DFT results

| Compound | Space group | Case | Theory | Longest distance from Se to its first shell of neighbours [Å] | Mean transverse strain [%] |
|---|---|---|---|---|---|
| Cu2GeSe3 | #9 | ε_[100] = -1%, uniaxial | PBEsol | 2.506 | 0.308 |